Calculated properties

tetragonal Cs2HgGeSe4 (I-42m, #121), uniaxial strain ε = -3.6% along [110] by PBEsol -> volume 31.2 Å³ per atom
Sr3CaRh6Zn2 (R3m) by PET-OMat-S (machine-learned potential) -> volume 19.3 Å³ per atom